Calculated properties

## GaAlN2 in R3m, (11-20) surface, 4.7 Å film
PBEsol results
ionization potential (IP): 5.41 eV

## SnGeSe4, two-dimensional crystal
PBE+D3(BJ) results
CBM depth below vacuum: 5.57 eV

## ZnBeSe2 in I-42d, No. 122
PBEsol+D3(BJ) results
calculated minimum direct band gap: 2.280 eV

## K3RbNa4Te4 in P-43m
PBE+D3(BJ) results
remark: doubtful: it includes the strain energy of another functional's geometry
enthalpy of mixing ΔH_mix from the F-43m end members RbNaTe and KNaTe: 1.161 meV per atom

## TiHfN2 in P4/mmm, No. 123
PET-OMat-S (machine-learned potential) results
E_form: -1.78 eV/atom

## ZrHfCl8 in P-1, No. 2
rev-vdW-DF2 results
E_form: -2.04 eV/atom

## SnSi2Ge3 in P3m1, No. 156, (11-20) facet, 6.1 Å film, hydrogen-capped
PBEsol results
γ (relative to bulk and molecular H2): 0.242 J/m2

## GaInO3 in R-3, No. 148, (0001) facet, 18.8 Å film
PBE+D3 results
remark: doubtful: it includes the strain energy of another functional's geometry
specific surface energy: 1.37 J/m2